DFT results

formula  symmetry  theory  result
AlB₄H₁₆K  Fddd  r²SCAN  second-order elastic constant C44 6.9 GPa; second-order elastic constant C55 7.8 GPa; second-order elastic constant C66 7.2 GPa
NbTa₅  Cmmm  r²SCAN  mean Bader basin volume V_Bader of Ta 18.3 Å3; mean Bader basin volume V_Bader of Nb 17.0 Å3
Ta3Fe  P4/mmm  r²SCAN  net spin moment 0.00 μ_B/atom
Br₂S₂Zr  P1̄  r2SCAN+rVV10  ΔEf -1.38 eV atom⁻¹
BaCa₂O₅Pt  Immm  r²SCAN  K0 130 GPa
Ba₂InO₆Ru  P3̄m1  r2SCAN shifted to the HSE06 gap  static index of refraction (electronic only) 2.24; optical permittivity ε_opt 5.01; refractive index at a wavelength of 589 nm 2.36; long-wavelength Δn 0.036; Δn at 589 nm 0.049; threshold energy for direct absorption of 1 per micrometer 2.85 eV
Pt₂Sr₅  C2/c  r²SCAN  mean Bader basin volume V_Bader of Sr 27.8 Å3; mean Bader basin volume V_Bader of Pt 54.7 Å3
CoO₂  C2/m  r2SCAN+U+rVV10  ΔE_hull 200 meV atom⁻¹; theoretical density 5.10 g/cc